Pt2Ga3(01-11) surface in P-3m1, top layer Ga, then Pt by DFT (r2SCAN) => mean tensile surface stress (τ11 + τ22)/2 1.3 N/m
HoZrSb in I4/mmm, (103) surface, ending in half a plane of Zr over Sb by r²SCAN+rVV10 => mean tensile surface stress (τ11 + τ22)/2 1.1 N/m
YTaN2(001) surface in Pnma, top layer half a plane of N, then Ta, Y, N, N, Y, Ta, 2 N and Ta by DFT (r2SCAN) => mean tensile surface stress (τ11 + τ22)/2 -2.3 N/m
La2Co2Ga2C(100) surface in C2/m, top layer half a plane of C, then La by DFT (r2SCAN) => mean tensile surface stress (τ11 + τ22)/2 0.3 N/m
Y2Ni3Si5(021) surface in Ibam, top layer Y2Ni3Si5, then Y2Ni3Si5 by DFT (r2SCAN) => mean tensile surface stress (τ11 + τ22)/2 2.3 N/m
PtSe(10-110) surface in R-3m, top layer half a plane of Se, then Pt by r²SCAN+rVV10 => mean tensile surface stress (τ11 + τ22)/2 0.4 N/m
ScTi2Cu4(101) surface in I4/mmm, top layer Cu, then Ti by DFT (r2SCAN) => mean tensile surface stress (τ11 + τ22)/2 1.7 N/m
KAgSe(001) surface in P4/nmm, top layer K, then Se by r²SCAN+rVV10 => mean tensile surface stress (τ11 + τ22)/2 0.3 N/m